Simulation summary

At the r2SCAN ΔSCF on r2SCAN+rVV10 geometries level, a surface Zr atom (bonded to 6 O, and to Cl of the adsorbate; 1.3 Å below the adsorbate-free surface's top heavy atom) beside intact adsorbed AlMe2Cl on clean monoclinic ZrO2(-111) surface (coverage 0.75 × 10¹⁴ cm⁻²) (remark: its lab check passed, but had no case like this; less sure for a transition metal in a compound) shows a zirconium 3d5/2 core-electron binding energy shift (ΔCEBE) from the same level in the substrate of 0.08 eV, a Zr 3d5/2 BE shift from the substrate line (initial-state part only) of 0.07 eV and a Zr 3d5/2 final-state shift vs. the substrate line of 0.01 eV.